Simulation summary

- an O vacancy holding one H in amorphous In-Ta oxide (In:Ta = 5:1): DD-PBE0 (remark: a learned potential made the glass; not checked against measurements; leaves out levels buried in the valence band) standard deviation over sites of the filled Kohn-Sham defect level (charge -1) 0.21 eV
- H interstitial in amorphous In-Ga-Sn-O (In:Ga:Sn = 4:1:1): HSE06 (remark: a learned potential made the glass; not checked against measurements; leaves out levels buried in the valence band; some of its traps are shallow in r2SCAN, and may ionise in a larger cell) standard deviation over sites of the filled Kohn-Sham defect level (charge -1, as a hydroxyl beside two trapped electrons) 0.49 eV